Simulation summary

WC predicts that 2H-GaAs has a lowest optical phonon at the zone centre (negative if imaginary) of 53.84 cm⁻¹.